First-principles data

| Compound | Symmetry | Method | Bulk modulus [GPa] |
|---|---|---|---|
| rhombohedral TiCuAl2 | No. 160 | DFT (PBEsol) | 116 |
| orthorhombic Sc2SnN3 | No. 71 | HSE06 hybrid DFT | 178 |
| cubic Sr4PoS3 | No. 221 | optB88-vdW | 44 |
| tetragonal ordered InSb0.5As0.5 | No. 115 | DFT (PBEsol) | 49 |
| LiPd2Au9 | P-3m1 | DFT (PBEsol) | 162 |
| tetragonal Ru2AlP | No. 123 | vdW-DF2 | 178 |
| orthorhombic ordered Mg0.5Zn0.5Se | No. 51 | PET-MAD-S 1.6 (machine-learned potential) | 54 |
| tetragonal Sn2Si3C4Ge | No. 119 | DFT (PBEsol) | 146 |